Simulation summary

Crystal & Symmetry & System & Functional & Result \\
\hline
LaInO3 & P63/mmc & (10-11) surface, ending in half a plane of La over 2 O, from the bulk band edges & HSE & electron affinity χ 1.89 eV \\
rubidium platinum sulfide Rb$_2$Pt$_3$S$_4$ & Fmmm & (0 0 1) face, Rb termination above 2 S & r2SCAN+rVV10 & outward relaxation of surface Rb atoms relative to the slab center 0.00 Å \\
CdSi(As$_{1-x}$P$_x$)$_2$ (x = 0.375) & I$\bar{4}$2d & randomly mixed alloy & r²SCAN & average first-neighbour Cd–As interatomic distance 2.64 Å; average first-neighbour Cd–P interatomic distance 2.58 Å; average first-neighbour Si–As interatomic distance 2.36 Å; average first-neighbour Si–P interatomic distance 2.27 Å \\
Cu$_2$CdGeTe$_3$S & Cm & V$_{\mathrm{Cd}}$ & HSE & (0/1-) thermodynamic transition level above the valence band edge 0.03 eV; (0/1-) thermodynamic transition level below the conduction band edge 0.73 eV; (1-/2-) thermodynamic transition level above the valence band edge 0.11 eV; (1-/2-) thermodynamic transition level below the conduction band edge 0.65 eV \\